Task: estimate the HSE result for Cs2NiH6 (space group P-3m1).
Answer: calculated minimum direct band gap 4.06 eV

Task: estimate the r2SCAN+U result for orthorhombic perovskite ScCrO3.
Answer: calculated minimum direct band gap 2.90 eV

Q: What does r²SCAN give for LaPdO2Cl (space group Pnma)?
A: The calculated minimum direct band gap is 0.75 eV.

Q: What does HSE give for defect chalcopyrite ZnGa2Te4 (space group I-4)?
A: The calculated minimum direct band gap is 1.99 eV.
As measured, it has a band gap of 1.35 eV (defect chalcopyrite, 298 K).

Task: estimate the HSE result for Ac2Zr3O9 (space group #2).
Answer: calculated minimum direct band gap 5.34 eV and calculated band gap including spin-orbit coupling 5.32 eV

Q: What does r²SCAN give for Na2LuScO4 (space group R-3m)?
A: The calculated minimum direct band gap is 4.70 eV.

Task: estimate the r²SCAN result for Cs2BrClF2 (space group #65).
Answer: calculated minimum direct band gap 3.21 eV

Q: What does r2SCAN+rVV10 give for AgAuS (space group #67)?
A: The calculated minimum direct band gap is 0.98 eV.